Calculated properties

Crystal; Space group; Case; Method; Remark; Result
Be₂Hg₅Te₇; No. 8; neutral mercury vacancy (site 4 of 5), 42-atom supercell; B1WC; -; largest spin moment on one atom 0.054 μB
LaSc2Ga4; Immm; (100) surface, 4.1 Å film; DFT (r2SCAN); -; density of states within about 0.2 eV of the Fermi level 1.263 states/eV per atom
Ti₃SiC; No. 63; molybdenum replacing titanium (14-fold site), on 1 of 18 sublattice sites; hybrid DFT (HSE06); -; density of states within about 0.4 eV of the Fermi level 0.408 states/eV per atom
AlInGa4Te3S3; Cm; -; SCAN+rVV10; -; mean electron mass 0.31 electron masses
Y₃BiO₇; No. 2; -; hybrid DFT (HSE06); -; "theoretical widest gap near the Fermi level 3.282 eV; theoretical gap between filled and empty levels 3.282 eV"
Yb₂CdS₄; No. 141; bismuth replacing cadmium, on 1 of 4 sublattice sites; hybrid DFT (HSE06); -; substitution energy -0.43 eV
(101̄1)-oriented hexagonal tantalum diboride surface; -; slab thickness = 4.1 Å; HISS; doubtful: it includes the strain energy of another functional's geometry; surface energy 2.12 J/m²
Hf₃Te₂; No. 139; -; DFT (LDA); -; density of states within about 0.2 eV of the Fermi level 0.551 states/eV per atom
ordered In₀.₃₇₅Ga₀.₁₂₅Al₀.₅As; No. 6; -; DFT (LDA); doubtful: it includes the strain energy of another functional's geometry; energy of formation -0.33 eV per atom
(010)-oriented RbCaBrI₂ surface; No. 11; slab thickness = 4.6 Å; GAM; -; ionization potential 6.29 eV
wolframite-type gallium niobate; -; -; hybrid DFT (HSE06); -; theoretical smallest direct gap 4.898 eV
(110)-oriented Sn₄BiTe₅ surface; No. 87; slab thickness = 14.1 Å; DFT (PBEsol); doubtful; density of states within about 0.2 eV of the Fermi level 0.473 states/eV per atom
MgZn2S3; Imm2; (010) surface, 5.8 Å film; DFT (PBEsol); -; electron affinity 3.96 eV
Al₅BN₃As₃; No. 156; oxygen replacing nitrogen (site 1 of 3), on 1 of 12 sublattice sites; DFT (PBEsol); -; density of states within about 0.4 eV of the Fermi level 0.155 states/eV per atom
(112̄0)-oriented Fe₂Co₂PtNi surface; No. 164; slab thickness = 8.1 Å; DFT (PBEsol); -; work function 5.09 eV
Ti₈C₅; No. 166; tantalum replacing titanium (3-fold site), on 1 of 16 sublattice sites; DFT (r2SCAN); -; density of states within about 0.4 eV of the Fermi level 0.435 states/eV per atom
In₂PbF₄; No. 139; two-dimensional (2D) nanosheet, 4-layer-thick film; vdW-DF3-opt1; -; ionization potential 4.91 eV
2H-tin(IV) sulfide; No. 164; chromium replacing tin, on 1 of 9 sublattice sites; r2SCAN+rVV10; doubtful: the moment doesn't fit the electron count, so bands are partly filled on this k-mesh; "net spin moment of the cell 2.13 μB; largest spin moment on one atom 2.816 μB"
CsRb₃OBr₂; No. 71; -; DFT (r2SCAN); doubtful: the cell and its end members may not have kept one structure; energy of mixing from Rb4OBr2 and Cs4OBr2 in the I4/mmm structure 22.48 meV/atom
(112̄0)-oriented RhPt₃ surface; No. 166; slab thickness = 4.1 Å; r2SCAN+SOC; doubtful: it includes the strain energy of another functional's geometry; surface energy 2.22 J/m²
Ir₂Ni₁₀Cu₃Au; No. 47; -; DFT (PBEsol); doubtful; net moment 0.14 μB per atom
BaIrPdO6; P312; (11-20) surface, 7.8 Å film; DFT (PBEsol); -; net moment 0.03 μB per atom
orthorhombic barium orthosilicate; -; antimony replacing silicon, on 1 of 4 sublattice sites; DFT (r2SCAN); -; "net spin moment of the cell 1 μB; largest spin moment on one atom 0.241 μB"
Au₂AgAl; No. 123; neutral silver-on-gold antisite, 32-atom supercell; HSEsol; -; density of states within about 0.4 eV of the Fermi level 0.249 states/eV per atom
Rb₂InBr₅; No. 123; -; DFT (PBEsol); -; mean electron mass 0.43 electron masses
211 MAX phase Nb₂AlC; -; magnesium replacing aluminum, doped with 12.5% magnesium; hybrid DFT (HSE06); -; density of states within about 0.4 eV of the Fermi level 0.303 states/eV per atom
Hf5Ta2C7; P-1; neutral C vacancy (next to 3 Hf and 3 Ta), 28-atom cell; r2SCAN+D3(BJ)-ATM; -; density of states within about 0.4 eV of the Fermi level 0.205 states/eV per atom
(101̄0)-oriented V₂Fe₃Si surface; No. 194; slab thickness = 12.0 Å; DFT (PBEsol); doubtful; surface energy 3.16 J/m²
BSe; -; neutral B vacancy in a sheet, 36-atom cell; HSEsol; doubtful; work function 5.51 eV
Cs₃RhF₆; No. 148; neutral fluorine vacancy, 30-atom supercell; DFT (PBEsol); -; "net spin moment of the cell 1 μB; largest spin moment on one atom 0.692 μB"
(110)-oriented Co₂AlSi surface; No. 225; slab thickness = 5.9 Å; hybrid DFT (HSE06); -; theoretical band gap 0.00 eV
CaSc₂MoO₆; No. 146; neutral scandium-on-molybdenum antisite, 40-atom supercell; hybrid DFT (HSE06); doubtful: the run may have ended in a false, metastable or unconverged electronic or spin state; "theoretical gap between filled and empty levels 0.000 eV; largest spin moment on one atom 1.032 μB"